Calculated properties

When Cs adatom on a free-standing 1T-ZrS2 monolayer with a nearest-neighbour S divacancy across the layer, one vacancy in the top and one in the bottom face is calculated with r²SCAN+rVV10 (remark: not checked against measurements; the empty opening is metastable), the cross-layer diffusion barrier starting at the landing site is 2.87 eV.

When a free-standing 1H-MoS2 monolayer with one top-face S monovacancy and a single H atom on the sheet is calculated with RPBE-D3(0) on r²SCAN+rVV10 geometries (remark: r2SCAN+rVV10 missed the one such barrier measured; partly strain, at r2SCAN+rVV10's lattice constant), the E_b (from above, from the landing site) is 2.00 eV, the barrier to pass through the sheet from where it lands, from below is 0.71 eV, the transition-state energy for permeation relative to the free atom is -0.50 eV, the energy of the penetration transition state referenced to ½ H2 is 1.78 eV and the penetration TS energy referenced to an adatom on the defect-free sheet is 0.18 eV.

We ran rev-vdW-DF2 on r²SCAN+rVV10 geometries on one Cl atom on free-standing graphene with a single C vacancy whose 3 rim atoms are replaced by N (remark: r2SCAN+rVV10 missed the one such barrier measured; bonds of the sheet break open; the atom probably desorbs more easily than it passes; partly strain, at r2SCAN+rVV10's lattice constant) and found that its barrier height for translocation through the sheet starting from where it lands is 5.38 eV.

When free-standing monolayer 1H-MoS2 with one Re_Mo substitutional defect and one adsorbed Nb atom is calculated with rev-vdW-DF2 on r²SCAN+rVV10 geometries (remark: not checked against measurements; assumes that the spin changes freely), the cross-layer diffusion barrier starting at the landing site is 1.23 eV.

We ran r²SCAN+rVV10 on In adatom on freestanding pristine h-BN monolayer, biaxially stretched by 6% (remark: not checked against measurements) and found that its cross-layer diffusion barrier starting at the landing site is 6.39 eV.

When single Mg atom on a suspended 1T-PtSe2 monolayer containing a single Pt vacancy is calculated with RPBE on r²SCAN+rVV10 geometries (remark: not checked against measurements; may not be converged; a trap on the path costs more to leave; from below, a trap on the path costs more to leave; leaving the opening costs more; this method shows no barrier at that structure), the through-sheet diffusion barrier from above, starting at the landing site is -0.12 eV.